DFT results

r²SCAN run on tetragonal Zr2MoIn (#123), (001) slab finished: surface energy σ = 1.47 J/m2
r²SCAN run on V6GeP (Pm-3), (100) surface finished: surface energy σ = 2.54 J/m2
r2SCAN+U run on triclinic BiNiO(AsO4) (#2), (100) slab finished: surface energy σ = 0.53 J/m2
r2SCAN+rVV10 run on Fe2AuGaTe4 (I-42m), (102) surface finished: surface energy σ = 0.41 J/m2
r²SCAN run on hexagonal Au5Tl (#191), (30-31) slab finished: surface energy σ = 0.72 J/m2
r2SCAN+rVV10 run on ZnSnAsP (Cc), (130) surface finished: surface energy σ = 0.89 J/m2
r²SCAN run on Ti4Tc3Pt (Pmmm), (001) surface finished: surface energy σ = 2.46 J/m2
r²SCAN run on chalcopyrite ZnGeP2 (#122), (101) slab finished: surface energy σ = 0.94 J/m2
r²SCAN run on GdGaO3 (Pnma), (120) surface finished: surface energy σ = 1.48 J/m2
r²SCAN run on tetragonal KAg9Zn2 (#141), (321) slab finished: surface energy σ = 0.80 J/m2
r²SCAN run on tetragonal Ag2BeSiTe4 (#82), (110) slab finished: surface energy σ = 0.42 J/m2
r2SCAN+U run on tetragonal CrGeSbO6 (#102), (110) slab finished: surface energy σ = 1.37 J/m2
r²SCAN run on Fe3C (P6322), (10-11) surface finished: surface energy σ = 2.09 J/m2
r2SCAN+rVV10 run on rhombohedral Mg4TeSe3 (#166), (01-18) slab finished: surface energy σ = 0.48 J/m2
r²SCAN run on hexagonal La2IrGe3 (#191), (20-21) slab finished: surface energy σ = 0.95 J/m2
r²SCAN run on L21 Co2MnSb, (110) slab finished: surface energy σ = 1.60 J/m2
r²SCAN run on tetragonal Zn5SeS4 (#119), (101) slab finished: surface energy σ = 0.61 J/m2
r²SCAN run on Li4ZrNbTe2O12 (P1), (001) surface finished: surface energy σ = 0.56 J/m2
r²SCAN run on monoclinic Sr2AuPb2 (#12), (20-1) slab finished: surface energy σ = 0.45 J/m2
r²SCAN run on Li2SnS3 (C2/c), (001) surface finished: surface energy σ = 0.45 J/m2
r²SCAN run on orthorhombic Mn8Ge (#69), (010) slab finished: surface energy σ = 1.50 J/m2
r2SCAN+rVV10 run on α-ScO(OH), (100) slab finished: surface energy σ = 1.00 J/m2
r²SCAN run on hexagonal Er3Co2Ga4 (#174), (11-21) slab finished: surface energy σ = 1.38 J/m2
r²SCAN run on CaZn2P2 (P-3m1), (0001) surface finished: surface energy σ = 0.57 J/m2